Calculated properties

the reaction Cu(hfac)2* + O* → Cu(CF3C(O)CC(CF3)O)(hfac)* + OH* on Cu(111), hfac: hexafluoroacetylacetonate | optB88-vdW//rev-vdW-DF2 (remark: the same calculation in rev-vdW-DF2 missed its lab check) | activation barrier from the separately adsorbed reactants: 0.82 eV
conversion of adsorbed Ti(NH)Br2 and adsorbed hydrogen into adsorbed Ti(NH)Br and adsorbed HBr on N/Ti-terminated TiN(100) | RPBE//rev-vdW-DF2 (remark: freeing the products takes more than this barrier; only an estimate, as no saddle converged; a reactant or product has no intact minimum) | activation barrier from the separately adsorbed reactants: 2.27 eV
reaction Ru(acac)2(CO)2* + O* → Ru(acac)(CO)2* + CH3C(O)2CHC(CH3)O* on Ru(10-15), acac: acetylacetonate | r2SCAN+rVV10//rev-vdW-DF2 (remark: the same calculation in rev-vdW-DF2 missed its lab check; a much lower path may exist; DFT didn't follow the whole path) | activation barrier from the separately adsorbed reactants: 1.50 eV
surface reaction CH3CH(CH2)NC(ads) + O(ads) → CH3C(CH2)NC(ads) + OH(ads) on Ni(111) | r2SCAN+rVV10//rev-vdW-DF2 (remark: the same calculation in rev-vdW-DF2 missed its lab check) | activation barrier from the separately adsorbed reactants: 0.89 eV
reaction TiCl* + H* → Ti* + HCl* on Si-terminated C49-TiSi2(021) (axes a < c < b) | r2SCAN+rVV10//rev-vdW-DF2 (remark: the same calculation in rev-vdW-DF2 missed its lab check) | activation barrier from the separately adsorbed reactants: 2.73 eV
cyclo[CCCH2CH2CHCHCH2CH]* + O* → cyclo[CCCH2CH2CCHCH2CH]* + OH* on Rh(211) | r2SCAN+rVV10//rev-vdW-DF2 (remark: the same calculation in rev-vdW-DF2 missed its lab check; the slab's lower magnetic state isn't used) | activation barrier from the separately adsorbed reactants: 1.77 eV
cyclo[CH(O)CHCH2CH2CHCH]* + O* → cyclo[CH(O)CHCH2CHCHCH]* + OH* on Ir(111) | RPBE//rev-vdW-DF2 (remark: a lower path, on which other bonds change too, may exist) | activation barrier from the separately adsorbed reactants: 1.22 eV
reaction TiCpCl3* + SiI3* → TiCpCl2* + SiClI3* on Si-terminated TiSi(210) (axes b < c < a) | rev-vdW-DF2 (remark: this method missed its lab check; an adsorbate has partly split; a lower path, on which other bonds change too, may exist; a much lower path may exist; further bonds break past the saddle) | activation barrier from the separately adsorbed reactants: 1.10 eV
surface reaction N2H4(ads) + Cl(ads) → NH2NH(ads) + HCl(ads) on N-terminated ε-TaN(10-11) | r2SCAN+rVV10//rev-vdW-DF2 (remark: the same calculation in rev-vdW-DF2 missed its lab check; probably too high; only an estimate, as no saddle converged; a reactant or product has no intact minimum) | activation barrier from the separately adsorbed reactants: 2.05 eV
cyclo[C(CHCH)CHCHCHCH]* + O* → cyclo[C(CHC)CHCHCHCH]* + OH* on Mo(110) | r2SCAN+rVV10//rev-vdW-DF2 (remark: the same calculation in rev-vdW-DF2 missed its lab check) | activation barrier from the separately adsorbed reactants: 1.40 eV
reaction H2* + Cl* → HCl* + H* on Al/Ni-terminated NiAl(110) precovered with 8.5 Cl per nm², slab cell with a surface area of 0.94 nm² | rev-vdW-DF2 (remark: this method missed its lab check on clean surfaces' barriers; the barrier may be too high, as the path starts above the reactants' lowest state; the layer rearranges into a higher form than its reference, and a lower one may exist) | activation barrier from the separately adsorbed reactants: 1.20 eV | reverse activation barrier from the separately adsorbed products: 0.88 eV | energy of the transition state less that on the clean surface, both relative to the gas: 1.22 eV
the reaction Al(C2H5)3* + RhF6* → Al(C2H5)3F* + RhF5* on Al/Rh-terminated RhAl(110) | rev-vdW-DF2 (remark: this method missed its lab check; a lower minimum lies just before the saddle; the saddle is mainly another motion than the bond's breaking; further bonds break past the saddle; the top lies below the separated reactants or products) | activation barrier from the separately adsorbed reactants: -1.10 eV
the reaction MoOCl4* + Si* → MoOCl3* + SiCl* on Si-terminated Mo5Si3(110) | r2SCAN+rVV10//rev-vdW-DF2 (remark: the same calculation in rev-vdW-DF2 missed its lab check) | activation barrier from the separately adsorbed reactants: 1.09 eV
PtF* + H* → Pt* + HF* on the Si-terminated PtSi(011) surface (lattice parameters b < a < c) | RPBE//rev-vdW-DF2 | activation barrier from the separately adsorbed reactants: 1.62 eV
formation of RhCl2* and HCl* from RhCl3* and H* on the Si-terminated (011) facet of MnP-type RhSi (b < a < c setting) | r2SCAN+rVV10//rev-vdW-DF2 (remark: the same calculation in rev-vdW-DF2 missed its lab check; the saddle is only one stage's, and another may be higher; DFT didn't follow the whole path) | activation barrier from the separately adsorbed reactants: 0.89 eV
reaction of adsorbed Si2H6 with adsorbed Br to form adsorbed SiH3SiH2 and adsorbed HBr on the Si-terminated (10-12) facet of NbSi2 | r2SCAN+rVV10//rev-vdW-DF2 (remark: the same calculation in rev-vdW-DF2 missed its lab check) | activation barrier from the separately adsorbed reactants: 1.69 eV
iPr-amd* + CH3CH2OH* → HiPr-amd* + CH3CH2O* on the Co(0001) surface, HiPr-amd: N,N'-diisopropylacetamidine, iPr-amd: N,N'-diisopropylacetamidinate | optB88-vdW//rev-vdW-DF2 (remark: the same calculation in rev-vdW-DF2 missed its lab check) | activation barrier from the separately adsorbed reactants: 0.16 eV
reaction Co(tmeda)Cl2* + H* → Co(tmeda)Cl* + HCl* on Co/Si-terminated CoSi(100), tmeda: tetramethylethylenediamine | rev-vdW-DF2 (remark: this method missed its lab check; the barrier may be far too high, as the path may not begin at the reactant's lowest pose; probably too high; only an estimate, as no saddle converged) | activation barrier from the separately adsorbed reactants: 1.52 eV
reaction of adsorbed NH3 with adsorbed O to form adsorbed NH2 and adsorbed OH on the Al-terminated (110) facet of Al3Ta | r2SCAN+rVV10//rev-vdW-DF2 (remark: the same calculation in rev-vdW-DF2 missed its lab check) | activation barrier from the separately adsorbed reactants: 0.60 eV
surface reaction HCOOH(ads) + O(ads) → HCOO(ads) + OH(ads) on W(110) | optB88-vdW//rev-vdW-DF2 (remark: the same calculation in rev-vdW-DF2 missed its lab check) | activation barrier from the separately adsorbed reactants: 0.47 eV
the reaction Al(C2H5)3I* + TiI3* → Al(C2H5)2I* + Ti(C2H5)I3* on Al-terminated γ-TiAl(110) | optB88-vdW//rev-vdW-DF2 (remark: the same calculation in rev-vdW-DF2 missed its lab check; the program warned about an electronic state; only an estimate, as no saddle converged) | activation barrier from the separately adsorbed reactants: 0.35 eV
surface reaction Al(CH3)2(ads) + RuF5(ads) → Al(CH3)2F(ads) + RuF4(ads) on Al-terminated RuAl(100) | RPBE//rev-vdW-DF2 (remark: a lower minimum lies just before the saddle) | activation barrier from the separately adsorbed reactants: 0.40 eV